DFT results

Task: estimate the transition-state theory on r2SCAN+rVV10 (no better than guessing on published processes) result for the initial uptake of tetrakis(dimethylamido)hafnium after the inhibitor (dimethylamino)trimethylsilane (100 Pa; a layer with a one-molecule gap in each cell wherever it stays) on Co(0001) (clean) vs. a-HfO₂ (6.7 OH nm⁻²) (precursor at 10 Pa) (remark: this method missed its lab check on sticking probabilities; first steps on ideal surfaces, not a film's selectivity; one patch of a glass that a learned potential made; the limits are for a further step that takes 1 s or no time; this approach missed its lab check on selectivity; uptake on Co(0001) may be too high; uptake on HfO2 is rough).
Answer: lower limit of log10 of the uptake-rate ratio Co(0001)/HfO₂ at 250 °C -4.9 and maximum log10 ratio of uptake rates, Co(0001) over HfO₂, at 250 °C (upper bound) 0.0